Calculated properties

Ni_4/β-Si3N4(10-10), NH2 density 4.5 nm⁻², NH density 4.5 nm⁻², lowest form found, unreacted with the surface by r2SCAN+rVV10 (remark: this method missed its lab check; an atom lies within the surface) → energy per atom relative to the bulk metal 2.00 eV, binding energy per atom against free atoms (positive if bound) 2.85 eV
3-atom Co cluster on bare CoSi2(111), ending in a Si-Co-Si trilayer, lowest form found, unreacted with the surface by r2SCAN+rVV10 (remark: this method missed its lab check; the flat form isn't level; the reference is hcp Co, though this method puts fcc lower) → energy per atom relative to the bulk metal -0.04 eV